r2SCAN+U run on Mo2 O3 (R-3c, No. 167), (01-12) surface plane finished: surface energy γ = 1.5 J m⁻²
r²SCAN run on Ti3NbC2 (R-3m), (0001) surface finished: surface energy γ = 2.0 J m⁻²
r2SCAN+rVV10 run on Se1 Te4 Zn5 (I-4, No. 82), (310) surface plane finished: surface energy γ = 0.6 J m⁻²
r²SCAN run on S2 Te1 Y4 (Cmcm, No. 63), (130) surface plane finished: surface energy γ = 0.8 J m⁻²
r²SCAN run on Be3 Rh4 Ti1 (P4/mmm, No. 123), (112) surface plane finished: surface energy γ = 2.5 J m⁻²
GGA-PBEsol run on C1 V2 (P-3m1, No. 164), (01-12) surface plane finished: surface energy γ = 3.0 J m⁻²
r2SCAN+rVV10 run on LiReO2F4 (P-421m), (001) surface finished: surface energy γ = 0.1 J m⁻²
r²SCAN run on chalcopyrite CuAlS2 (I-42d, No. 122), (110) surface plane finished: surface energy γ = 0.6 J m⁻²
r2SCAN+rVV10 run on Pb2SnO4 (P42/mbc), (110) surface finished: surface energy γ = 0.5 J m⁻²
r²SCAN run on V1 W1 Zr1 (Imma, No. 74), (013) surface plane finished: surface energy γ = 2.6 J m⁻²
r²SCAN run on B2 Ce1 Ir3 (P6/mmm, No. 191), (10-11) surface plane finished: surface energy γ = 1.8 J m⁻²
r2SCAN+rVV10 run on Ag2 Mg1 Se4 Si1 (Pc, No. 7), (101) surface plane finished: surface energy γ = 0.5 J m⁻²
r²SCAN run on Mg4Ga8Sn3SiN16 (I-4m2), (114) surface finished: surface energy γ = 1.9 J m⁻²
r²SCAN run on Ti4Rh3 (I4/mmm), (112) surface finished: surface energy γ = 2.0 J m⁻²
r2SCAN+rVV10 run on As1 Hg1 P1 (R3m, No. 160), (01-15) surface plane (remark: may be polar) finished: surface energy γ = 0.5 J m⁻²
r²SCAN run on N2 Pt1 Ti3 (P63/mmc, No. 194), (10-10) surface plane finished: surface energy γ = 1.7 J m⁻²
r²SCAN run on Au2 Ba1 Ga2 (Pnma, No. 62), (001) surface plane finished: surface energy γ = 0.7 J m⁻²
r²SCAN run on Al5 Mn1 (R-3c, No. 167), (11-20) surface plane finished: surface energy γ = 1.0 J m⁻²
r2SCAN+rVV10 run on Au2 Cu1 Sr3 (Pnma, No. 62), (101) surface plane finished: surface energy γ = 0.6 J m⁻²
r²SCAN run on ZnSc2Se4 spinel, (311) surface plane finished: surface energy γ = 0.6 J m⁻²
r2SCAN+rVV10 run on CaIn2P2 (P63/mmc), (21-30) surface finished: surface energy γ = 1.0 J m⁻²
r²SCAN run on Ca1 Li1 Sb1 (Pnma, No. 62), (102) surface plane finished: surface energy γ = 0.7 J m⁻²
r²SCAN run on Al1 Ir3 Pr2 (R-3m, No. 166), (11-23) surface plane finished: surface energy γ = 1.5 J m⁻²
r2SCAN+rVV10 run on As4 Be1 Cd1 Ge2 (I-4, No. 82), (100) surface plane finished: surface energy γ = 0.8 J m⁻²